[HSE06] tetragonal InGaAs2(100) [zincblende (110)] covered by cubic CuI(110), coincidence cell 3 (remark: this method missed its lab check): valence offset (film less substrate) = 0.51 eV, conduction offset (film less substrate) = 2.47 eV